{"compound": "Au3AgCu4Sn4", "space_group": "Amm2", "method": "SevenNet-l3i5 (machine-learned potential)", "lowest zone-center optical phonon frequency (negative if imaginary) [cm⁻¹]": 24.39}
{"compound": "Ti2HfCN2", "space_group": "Immm", "system": "under an applied pressure of 12 GPa", "method": "vdW-DF-C09", "electronic density of states near the Fermi level (within about 0.2 eV) [states/eV per atom]": 0.315}
{"compound": "GeSi7", "space_group": "Pm", "system": "ε_[001] = -1.2%, uniaxial", "method": "B3PW91", "computed minimum direct energy gap [eV]": 1.358}
{"compound": "AsAlN2", "space_group": "P3m1", "method": "PET-OMat-S+D3(BJ) (machine-learned potential)", "remark": "doubtful: the cell is unstable against strain in DFT", "elastic stiffness constant C11 [GPa]": 266.5, "elastic stiffness constant C12 [GPa]": 132.8, "elastic stiffness constant C13 [GPa]": 23.88, "elastic stiffness constant C33 [GPa]": 63.54, "elastic stiffness constant C44 [GPa]": -29.57}